{"compound": "Si(110) with a full monolayer of H, one bound to each top Si atom", "system": "surface Si atom (bonded to 3 Si, and to O of the adsorbate; level with the adsorbate-free surface's top heavy atom) beside reacted HCOOH (turned into CH3O2 (with H from the slab, on Si)), adsorbed at a surface density of 0.80 × 10¹⁴ per cm²", "method": "r2SCAN on r2SCAN+rVV10 geometries", "remark": "other products may be lower", "Bader charge on Si in the ground state [e]": 0.88, "Bader atomic charge q(Si) in the core-hole final state, hole charge counted [e]": -0.36}